The reaction C-H* + RuO4 → C-(RuO4·H)* on SiO2 (amorphous, Si-CH3 surface density 4.1/nm²) (1.45 nm² surface unit cell) was studied in rev-vdW-DF2//r2SCAN+rVV10 (remark: r2SCAN+rVV10 missed its lab check on barriers; may include the release of crowding strain; one patch of a glass that a learned potential made; the slab may have a lower form), where its transition-state energy (relative to the separated reactants) equals 0.89 eV.
The reaction Ru(tmm)(CO)3 → Ru(tmm)(CO)2* + CO (Ru(tmm)(CO)3 = tricarbonyl(trimethylenemethane)ruthenium) at a full inhibitor layer of acetylacetone (enol) (bound by Hacac + NH2* → C5H7O2* + NH3; 3.4 per nm²), less one molecule per cell, on amorphous Si3N4 with 4.3 NH2 and 4.3 NH per nm² (1.16 nm² cell) was studied in ωB97M-V//r2SCAN+rVV10 (remark: not checked against measurements; from a constrained structure, not a true saddle; its edge-sharing tetrahedra may be unusually reactive; one patch of a glass that a learned potential made; the slab has a lower form), where its transition-state energy (relative to the separated reactants) equals 0.98 eV, its activation barrier (from the adsorbed state) equals 1.69 eV and its shift of the transition-state energy by the inhibitor (inhibited less uninhibited surface, each at its best site) equals 0.13 eV.
Within r2SCAN+rVV10, the reaction MoCl5 → MoCl4* + Cl* at a full inhibitor layer of (dimethylamino)dimethyl(octyl)silane (bound by SiMe2(nOct)(NMe2) → SiC11H26N* + CH3*; 1.3 per nm²), less one molecule per cell, on bare (110) face of tungsten (1.48 nm² surface unit cell) (remark: not checked against measurements; from a constrained structure, not a true saddle; other bonds change too; the inhibitors move aside, over an unknown barrier) is found to have a transition-state energy (relative to the separated reactants) of -6.39 eV, an activation barrier (from the adsorbed state) of 0.46 eV and a shift of the transition-state energy by the inhibitor (inhibited less uninhibited surface, each at its best site) of 0.37 eV.
Within rev-vdW-DF2//r2SCAN+rVV10, the reaction [C4H9S]* + AlMe2(OiPr) → Me* + [C4H9S]AlMe(OiPr) (AlMe2(OiPr) = isopropoxodimethylaluminium) at a full inhibitor layer of butanethiol (bound by BuSH → C4H9S* + ½ H2; 5.7 per nm²) on bare (0001) face of ruthenium (1.57 nm² surface unit cell) (remark: not checked against measurements; from a constrained structure, not a true saddle) is found to have a transition-state energy (relative to the separated reactants) of 2.06 eV and an activation barrier (from the adsorbed state) of 2.44 eV.